Calculated properties

## Zn5Se4Te (space group R3m, #160)
DFT-r2SCAN results
formation enthalpy: -0.77 eV/atom

## Hg3BeS4 (space group P-43m, #215), under an applied pressure of 1 GPa
DFT (LDA) results
computed band gap Eg: 0.33 eV

## HfSiO4 (space group I41/amd), -0.75% uniaxial strain along [110]
DFT-r2SCAN results
orientationally averaged effective hole mass (harmonic average): 2.256 m_e
E_strain: 0.378 meV atom⁻¹
longitudinal stress in uniaxial tension (+) or compression (−): -1.322 GPa

## Co3WSi5 (space group I-4m2, #119), biaxially strained by -0.8% in the (001) plane
DFT-r2SCAN results
electronic DOS in a window of about ±0.2 eV centered on the Fermi energy: 0.257 states/eV per atom
E_strain: 1.573 meV atom⁻¹
mean in-plane stress (negative in compression): -2.395 GPa

## HMgOF (space group Pmn21)
RPA@r²SCAN results
formation enthalpy: -2.62 eV/atom

## AgNiCo2 (space group P2_1/m, #11)
DFT-PBEsol results
incompressibility: 184 GPa

## Pd5MnSb (space group P4/mmm, #123)
DFT-HSE06 results
electronic DOS in a window of about ±0.2 eV centered on the Fermi energy: 0.233 states/eV per atom
spin polarization near the Fermi level: 20.24 %
largest local spin magnetic moment μ_spin: 4.468 μ_B

## IrMn3 (space group I4/mmm, #139)
optB88-vdW results
net magnetization: 0.30 μB per atom

## C4H12Si (space group Pnma, #62), under an applied pressure of 4 GPa
r²SCAN+D4 results
computed band gap Eg: 6.99 eV

## Sn5Ba3 (space group Cmcm, #63), biaxially strained by +3% in the (001) plane
DFT-r2SCAN results
computed band gap Eg: 0.00 eV

## ZrBaO3 (space group I4/mcm, #140), +2.25% shear deformation between [100] and [001]
evGW@r²SCAN results
onset energy of strong light absorption (abs. coeff. 10/μm): 6.033 eV
reflectance R at λ = 589 nm: 12.34 %
refractive index at 589 nm: 2.083
Im(ñ) at 589 nm: 0.000
refractive index at 193 nm: 2.750
Im(ñ) at 193 nm: 0.308

## In2CS (space group I-42d, #122), +4.5% axial strain along [110] at fixed cross-section
DFT-PBEsol results
orientationally averaged effective hole mass (harmonic average): 0.115 m_e
median of the optical transition energies: 3.936 eV
E_strain: 16.61 meV atom⁻¹
longitudinal stress in uniaxial tension (+) or compression (−): 5.668 GPa

## CoMn2S2O4 (space group Cm, #8), +1.6% axial strain along [010] at fixed cross-section
HISS results
largest local spin magnetic moment μ_spin: 3.006 μ_B

## C4H4TlI3N2 (space group P-1, #2), under an applied pressure of 2 GPa
HSEsol results
remark: doubtful
CBM effective mass: 1.09 m_e

## HfVPt2Se8 (space group P2/m), spins alternating (100) planes
r²SCAN+D3(BJ) results
electronic DOS in a window of about ±0.4 eV centered on the Fermi energy: 0.406 states/eV per atom
largest local spin magnetic moment μ_spin: 1.551 μ_B
energy difference E − EFM (reference initialized as FM): 61.62 meV per V atom

## AlGaPAs (space group P3m1, #156), biaxially strained by +3% in the (0001) plane
LDA (VWN) results
orientationally averaged effective hole mass (harmonic average): 0.325 m_e